With HISS, we obtain for the (001) MnCoPt<sub>2</sub>Ni<sub>2</sub> surface in P2/m, monoclinic (19.0 Å film) a calculated band gap of 0.0 eV.
With HSE06 hybrid DFT, we obtain for HfZr2Rh2NiAl3 in Cm a density of states within about 0.4 eV of the Fermi level of 0.425 states/eV per atom.
Calculations on Ga on the Zn site (Ga<sub>Zn</sub>) in HgZnTe<sub>2</sub> in P6<sub>3</sub>mc, hexagonal (1 in 8) with DFT (PBEsol) (remark: doubtful) yield a net spin moment of the cell of 0.476 μB and a largest spin moment on one atom of 0.070 μB.
With N12, we obtain for the (11-20) surface of PdAuCuSn2 in P3m1 (4.4 Å film) (remark: doubtful) a density of states within about 0.2 eV of the Fermi level of 0.474 states/eV per atom.
Calculations on a neutral Cd vacancy defect (Vac<sub>Cd</sub>) (site 2 of 4) in MgCd<sub>2</sub>S<sub>3</sub> in Cm, monoclinic (36-atom cell, from the pure elements) with DFT (PBEsol) yield a defect formation energy of 4.3 eV.
With r2SCAN meta-GGA, we obtain for the (110) Ir<sub>5</sub>Pt surface in P4/mmm, tetragonal (5.8 Å film) a density of states within about 0.2 eV of the Fermi level of 1.296 states/eV per atom.
With PET-MAD-S 1.6+D3(BJ) (machine-learned potential), we obtain for Mg<sub>3</sub>Hg<sub>2</sub>STe<sub>4</sub> in Cm, monoclinic a volume of 32 Å³ per atom.
Calculations on a (111) slab of Hf<sub>3</sub>Si (about 7 Å thick) with DFT (PBEsol) yield a lattice constant a of 5.968 Å, a mean distance to the nearest neighbour of 2.924 Å and a height between the outermost atoms of 4.841 Å.
With DFT-LDA, we obtain for Br substituting for Se (site 2 of 3) in In4S3Se3 in Cm (1 in 9) a calculated widest gap near the Fermi level of 0.456 eV and a calculated gap between filled and empty levels of 0.000 eV.
Calculations on the (010) V<sub>3</sub>W<sub>3</sub>Cr<sub>2</sub> surface in Immm, orthorhombic (6.4 Å film) with r2SCAN meta-GGA yield a surface energy of 3.4 J/m².
With MACE-MPA-0 (machine-learned potential), we obtain for LaSc<sub>4</sub>Ni<sub>5</sub> in P4/mmm, tetragonal a volume of 17 Å³ per atom.
Calculations on the (10-10) Sc<sub>2</sub>ZrO surface in P6<sub>3</sub>/mmc, hexagonal (5.4 Å film) with DFT-LDA yield a work function of 3.3 eV.
Calculations on Fe on the Pd site (Fe<sub>Pd</sub>) in Pd<sub>2</sub>CuAl in I4/mmm, tetragonal (25% Fe) with r2SCAN meta-GGA yield a density of states within about 0.4 eV of the Fermi level of 0.409 states/eV per atom, a spin polarisation near the Fermi level of -31.15 %, a net spin moment of the cell of 2.34 μB and a largest spin moment on one atom of 2.643 μB.
Calculations on a neutral Cl vacancy defect (Vac<sub>Cl</sub>) in Cs<sub>2</sub>BrClF<sub>2</sub> in I4mm, tetragonal (30-atom cell) with mTASK yield a net spin moment of the cell of 1.012 μB and a largest spin moment on one atom of 0.536 μB.
Calculations on Ga on the Au site (Ga<sub>Au</sub>) in Rh<sub>2</sub>AuIn in P4/mmm, tetragonal (25% Ga) with TASK yield a density of states within about 0.4 eV of the Fermi level of 0.683 states/eV per atom.
Calculations on Rb2ReFCl5 in I4mm with r2SCAN meta-GGA yield a lattice constant a of 7.048 Å and a lattice constant c of 9.868 Å.